{"formula": "Cu2TaO4", "sg": "P-1, no. 2", "xc": "r²SCAN+rVV10", "E_f [eV atom⁻¹]": -1.84}
{"formula": "BaZn4O5", "sg": "Amm2, no. 38", "xc": "r2SCAN", "E_f [eV atom⁻¹]": -1.85}
{"formula": "LaVMn2", "sg": "P4/nmm, no. 129", "xc": "r2SCAN", "E_f [eV atom⁻¹]": -0.05}
{"formula": "Cr2TiNb16VO14", "sg": "P4/mmm, no. 123", "xc": "r2SCAN", "E_f [eV atom⁻¹]": -1.80}
{"formula": "CoSc2VN4", "sg": "P-1, no. 2", "xc": "HSE06", "E_f [eV atom⁻¹]": -1.26}
{"formula": "Sb2SiS5", "sg": "I4mm, no. 107", "xc": "r²SCAN+rVV10", "E_f [eV atom⁻¹]": -0.26}
{"formula": "Zn3Fe2GeS8", "sg": "Pc", "xc": "HSE06", "E_f [eV atom⁻¹]": -0.68}
{"formula": "Mn3AlAs3", "sg": "Cm", "xc": "r²SCAN+rVV10", "E_f [eV atom⁻¹]": -0.39}
{"formula": "NaAl2Sb2O6F", "sg": "R32, no. 155", "xc": "r2SCAN", "E_f [eV atom⁻¹]": -2.32}
{"formula": "YMg2Pt", "sg": "Cmcm, no. 63", "xc": "r2SCAN", "E_f [eV atom⁻¹]": -0.76}
{"formula": "MgMn2Pd3", "sg": "P4/mmm, no. 123", "xc": "r2SCAN", "E_f [eV atom⁻¹]": -0.57}
{"formula": "Bi2SbSe5", "sg": "P2/c", "xc": "r²SCAN+rVV10", "E_f [eV atom⁻¹]": -0.34}